Compound	Symmetry	Method	Result
Sb<sub>3</sub>Te	Cmcm, no. 63	r2SCAN+rVV10	average QTAIM charge of Sb 0.06 e; average QTAIM charge of Te -0.19 e
K<sub>3</sub>DyHo<sub>2</sub>O<sub>6</sub>	C2/m, no. 12	r2SCAN	mean atomic volume 15.8 Å^3/atom
Ni5CuGe2	Pbam	r2SCAN	real relative permittivity (n² − k²) at 633 nm -12; imaginary part of the dielectric function at 633 nm 22
Na<sub>2</sub>NpTiS<sub>4</sub>	P2/m, no. 10	r2SCAN	average QTAIM charge of Na 0.86 e; average QTAIM charge of Np 1.92 e; average QTAIM charge of Ti 1.62 e; average QTAIM charge of S -1.32 e